low-density amorphous InGaZnO4 (5.24 g/cm³), O atom (bonded to 1 In and 2 Ga; 2.79 Å from the defect) at an O vacancy holding one H (charge -1; as H on metal; the missing O was bonded to 2 Ga and 1 Zn; nearest metals Ga at 1.8 Å, Zn at 2.0 Å, Ga at 2.8 Å, Zn at 3.1 Å and Zn at 3.6 Å) / r2SCAN (remark: not checked against measurements; a learned potential made the glass; it may ionize in a larger cell; metals trap two of the electrons, and in HSE06 such forms are almost never as stable as charge +1; without the cell's charged background, about 0.2 eV higher per unit of positive charge; with the core hole its sign may differ) / initial-state O 1s core-level binding energy shift relative to the O average in the defect-free film 0.03 eV / O 1s binding energy shift in the initial-state approximation, relative to the same atom without the defect 0.05 eV